r²SCAN gives interstitial O near the interface of amorphous SiO2 on amorphous InGaZnO4 (model 2) (1.9 Å into the amorphous SiO2 from interface 2, bonded to 1 O at charge +1, bonded to 1 In + 1 Si at charge -2) (remark: one site in one model; shallow levels aren't counted; includes a wider rearrangement of the stack; the defect moves or rebonds away from this site) a preferred charge state for a Fermi level at the valence band top of amorphous InGaZnO4 of 1 e and an equilibrium charge state at EF = EC in a-InGaZnO4 of -2 e. HISS gives Al_Ga point defect close to the interface of amorphous Al2O3 on amorphous InGaZnO4 (site in the amorphous InGaZnO4 film, 2.2 Å off interface 1, CN = 5 (O)) (remark: one site in one model; shallow levels aren't counted; includes a wider rearrangement of the stack) a preferred charge state for a Fermi level at the valence band top of amorphous InGaZnO4 of 2 e and an equilibrium charge state at EF = EC in a-InGaZnO4 of 0.00 e. HISS gives O_i near the a-HfO2/a-InGaZnO4 interface (distance 0.0 Å into a-HfO2 from interface 1, bonding: 2 O (q = +2), 1 Ga + 1 Hf + 1 Zn (q = -2)) (remark: one site in one model; shallow levels aren't counted; includes a wider rearrangement of the stack; the defect moves or rebonds away from this site; its depth differs with its charge) a preferred charge state for a Fermi level at the valence band top of amorphous InGaZnO4 of 2 e and an equilibrium charge state at EF = EC in a-InGaZnO4 of -2 e.